Computed values

- Cr₅C₂Se (space group P1): r2SCAN maximum local magnetic moment 3.47 μ_B, magnetic polarization J 0.48 T, spin polarization ratio at the Fermi energy (absolute value) 21 %
- Li6TiSi (space group Pmmn): r2SCAN (remark: the magnetic order is undecided) total magnetic moment per atom 0.01 μB/atom
- Sr2Mg3S5 (space group Cmc21): r2SCAN total magnetic moment per atom 0.00 μB/atom
- Ta₃Mo₃C (tantalum molybdenum carbide) (space group P4/nmm): r2SCAN ρ 13.34 g/cm^3, formation energy with respect to competing phases 45 meV/atom, cohesive energy E_c 7.25 eV per atom, density of states at the Fermi level 0.41 per eV per atom
- Mn4WO5 (space group I4/m): r²SCAN+U volume 11.1 Å³/atom
- MgMn₂Te₃ (magnesium manganese telluride) (space group I4/mmm): r²SCAN+rVV10 bulk modulus B 30 GPa
- BiIr₂O₇ (bismuth iridium oxide) (space group Imma): r²SCAN+rVV10 volume 13.1 Å³/atom
- Ru4AlSi3 (space group I4/mmm): PBEsol+DMFT at 600 K with a fixed double counting share of the density of states projected onto magnetic ions at the poorer gap edge in dynamical mean-field theory (0 if there is no gap or a wide band sets it) 0.00 %